Task: estimate the ωB97M-V/SMD//B3LYP-D4 result for the Si–O bond-breaking step in the wet etching of SiO<sub>2</sub> (modeled by the Si(OSiH<sub>3</sub>)F<sub>2</sub>-OSiH<sub>3</sub> cluster) by aqueous HF with HCl (1 M pre-complexed etchant, +3 explicit H2O, associative route) (remark: this method missed its lab check).
Answer: gas-phase electronic contribution to the activation free energy at 25 °C -22.9 kJ mol⁻¹, ΔΔG‡_solv (continuum model, 25 °C) 0.4 kJ mol⁻¹, ΔZPVE term in ΔG‡ (25 °C) 9.9 kJ mol⁻¹, thermal enthalpy correction to ΔG‡ (excluding ZPE) at 25 °C -1.5 kJ mol⁻¹ and entropic component of the activation free energy (−TΔS, 25 °C) 61.4 kJ mol⁻¹

Task: estimate the DD-PBE0 on HSE06 geometries result for an O vacancy (V<sub>O</sub>) in ferroelectric orthorhombic HfO<sub>2</sub> (charge -1, spin 1/2, on the O site with 4 Hf at a mean 2.18 Å, about C1 symmetry, nucleus: Hf with 6 O at 2.08 to 2.40 Å, with the most spin) (remark: the electron may be partly the host's own).
Answer: site spin magnetisation (Voronoi-cell integration) 0.226 electrons